First-principles data

Task: estimate the transition-state theory on rev-vdW-DF2//r²SCAN+rVV10 result for the reaction O-H* + Mo(cht)(CO)3 → O-Mo(CO)3(cht·H)* (Mo(cht)(CO)3 = tricarbonyl(cycloheptatriene)molybdenum) at a full inhibitor layer of bis(dimethylamino)dimethylsilane (bound by SiMe2(NMe2)2 + H* → SiC4H12N* + C2H7N; 2.1 per nm²), less one molecule per cell, on OH-terminated amorphous SiO₂ (4.1 OH nm⁻²) (supercell area 1.45 nm², p_gas = 10 Pa) (remark: not checked against measurements; a lower path may exist; one patch of a glass that a learned potential made; the reference layer relaxed to a lower form; the slab has a lower form; with estimated vibrations).
Answer: Arrhenius activation energy of the reaction from the adsorbed state at 250 °C 1.48 eV, log10 k_fwd (k_fwd in s⁻¹, adsorbed reactant) at 250 °C -1.7, log10 of the reverse rate constant in s⁻¹ at 250 °C 5.5 and log10 of the site-normalized forward reaction rate in s⁻¹ at 250 °C, treating the reaction as irreversible -9.6